Formula, Symmetry, Method, Result
chalcopyrite CuBS2, -, DFT (r2SCAN), highest zone-centre vibration of the computed cell 653.9 cm⁻¹
TaCo3Al2, P4/mmm, PET-OMat-S (machine-learned potential), highest zone-centre vibration of the computed cell 385.8 cm⁻¹
Cs3Rb3ZnHg2Te3, Imm2, PET-OMat-S (machine-learned potential), highest zone-centre vibration of the computed cell 73.08 cm⁻¹; energy of mixing from CsRbHgTe and CsRbZnTe in the F-43m structure -0.212 meV/atom
Cd3HgSe4, Cm, DFT (r2SCAN), highest zone-centre vibration of the computed cell 182.4 cm⁻¹; energy of mixing from CdSe and HgSe in the P63mc structure 2.847 meV/atom
AlIn3N4, P-43m, DFT (PBEsol), highest zone-centre vibration of the computed cell 631.8 cm⁻¹; energy of mixing from AlN and InN in the F-43m structure 32.84 meV/atom
Ba2ZnP2, Ibam, DFT (PBEsol), highest zone-centre vibration of the computed cell 271.6 cm⁻¹
YTiBr2Cl4, P1, rVV10, highest zone-centre vibration of the computed cell 299.5 cm⁻¹; largest spin moment on one atom 0.828 μB; energy of mixing from YBrCl2 and TiBrCl2 in the P1 structure 23.40 meV/atom
Cd2ZnSe2Te, Imm2, DFT (r2SCAN), highest zone-centre vibration of the computed cell 196.3 cm⁻¹
MgCd2Te3, Pm, DFT (PBEsol), highest zone-centre vibration of the computed cell 256.5 cm⁻¹; energy of mixing from MgTe and CdTe in the R3m structure 2.052 meV/atom
Sc2PSe, C2/m, PET-MAD-S 1.6 (machine-learned potential), highest zone-centre vibration of the computed cell 281.2 cm⁻¹
Ga2SeS, P1, r²SCAN+D3(BJ), highest zone-centre vibration of the computed cell 343.0 cm⁻¹; energy of mixing from GaS and GaSe in the R-3m structure 3.869 meV/atom
InGaAlSb2As, Cc, DFT (PBEsol), highest zone-centre vibration of the computed cell 329.8 cm⁻¹; energy of mixing from InGaAlAs3 and InGaAlSb3 in the Cc structure 5.877 meV/atom; hole mass (harmonic mean over directions) 0.061 m_e